DFT results

trigonal BaSrCu₂Si₂ (barium strontium copper silicide) in P3̄m1, wavelength: 633, thickness: 10 | r²SCAN, from the optical spectrum | plasma frequency of the conduction electrons 4.62 eV
Li3Pd2ZnSi2 in R3m | r²SCAN, from the optical spectrum | plasma frequency of the conduction electrons 7.22 eV
TaVC2 in R-3m, wavelength: 633, thickness: 10 | PBEsol, from the optical spectrum | plasma frequency of the conduction electrons 5.40 eV
CaGa3 in Pm-3m, wavelength: 633, thickness: 10 | PBEsol, from the optical spectrum | plasma frequency of the conduction electrons 7.49 eV
Ca2BrF2 in P4mm | r²SCAN, from the optical spectrum | plasma frequency of the conduction electrons 1.74 eV
rhombohedral YAu₆ intermetallic in R3̄ | r²SCAN, from the optical spectrum | plasma frequency of the conduction electrons 5.49 eV
Li2In3 in P4/mmm | r²SCAN, from the optical spectrum | plasma frequency of the conduction electrons 6.81 eV
orthorhombic GeNiSiTh in Cmcm, wavelength: 633, thickness: 10 | PBEsol, from the optical spectrum | plasma frequency of the conduction electrons 3.32 eV
tetragonal KPt₂Si₂ (potassium platinum silicide) in P4/nmm, wavelength: 633, thickness: 10 | r²SCAN, from the optical spectrum | plasma frequency of the conduction electrons 4.51 eV
rhombohedral NaCaTa₂N₄ (sodium calcium tantalum nitride) in R3̄m | r²SCAN+rVV10, from the optical spectrum | plasma frequency of the conduction electrons 3.67 eV
hexagonal NbS₂Sb in P6₃/mmc | r²SCAN, from the optical spectrum | plasma frequency of the conduction electrons 5.25 eV
tetragonal TlY₂Te₆ (thallium yttrium telluride) in I4/mmm | r²SCAN, from the optical spectrum | plasma frequency of the conduction electrons 5.71 eV
KCdTl in Imma | r²SCAN, from the optical spectrum | plasma frequency of the conduction electrons 5.05 eV
Na3SnSb2 in Cmmm | r²SCAN+rVV10, from the optical spectrum | plasma frequency of the conduction electrons 7.01 eV
orthorhombic Mg₃Au₂Sn₃ intermetallic in Imm2 | r²SCAN, from the optical spectrum | plasma frequency of the conduction electrons 5.48 eV
orthorhombic ThAl₃C (thorium aluminum carbide) in Cmcm | r²SCAN, from the optical spectrum | plasma frequency of the conduction electrons 4.84 eV
BaN6 in P63/m | r²SCAN, from the optical spectrum | plasma frequency of the conduction electrons 0.87 eV
hexagonal ThAl₂ intermetallic in P6/mmm | r²SCAN, from the optical spectrum | plasma frequency of the conduction electrons 2.27 eV
cubic Mg₂PtCd intermetallic in Fm3̄m, wavelength: 633, thickness: 10 | PBEsol, from the optical spectrum | plasma frequency of the conduction electrons 7.66 eV
tetragonal InSe₂Te₂Tl₂ in P4̄m2 | r²SCAN+rVV10, from the optical spectrum | plasma frequency of the conduction electrons 4.92 eV
half-Heusler MgNiSb in F-43m | r²SCAN, from the optical spectrum | plasma frequency of the conduction electrons 5.88 eV
cubic Cs₂Au intermetallic in Fm3̄m | r²SCAN, from the optical spectrum | plasma frequency of the conduction electrons 2.05 eV
Pt2GaAl3 in P-4m2 | r²SCAN+rVV10, from the optical spectrum | plasma frequency of the conduction electrons 7.83 eV
trigonal Sr₅Au₄Te₃ (strontium gold telluride) in P3̄m1 | r²SCAN+rVV10, from the optical spectrum | plasma frequency of the conduction electrons 2.75 eV
orthorhombic PbPd₄Te₃ (lead palladium telluride) in Imm2 | r²SCAN, from the optical spectrum | plasma frequency of the conduction electrons 4.20 eV
orthorhombic Zr₂Se₃ (zirconium selenide) in Immm | r²SCAN+D4, from the optical spectrum | plasma frequency of the conduction electrons 4.46 eV
β-MoB2 in R-3m | r²SCAN, from the optical spectrum | plasma frequency of the conduction electrons 6.28 eV
orthorhombic YCuGe₂ (yttrium copper germanide) in Cmcm, wavelength: 633, thickness: 10 | r²SCAN, from the optical spectrum | plasma frequency of the conduction electrons 3.85 eV
rhombohedral Nb₂In₇C (niobium indium carbide) in R3m | r²SCAN, from the optical spectrum | plasma frequency of the conduction electrons 5.03 eV
orthorhombic PdSn₂ intermetallic in Cmce | r²SCAN, from the optical spectrum | plasma frequency of the conduction electrons 5.26 eV
rhombohedral PtAuAl₄ intermetallic in R3̄m | r²SCAN, from the optical spectrum | plasma frequency of the conduction electrons 7.81 eV
orthorhombic Cu₄LaOP in Cmcm, wavelength: 633, thickness: 10 | r²SCAN+rVV10, from the optical spectrum | plasma frequency of the conduction electrons 3.70 eV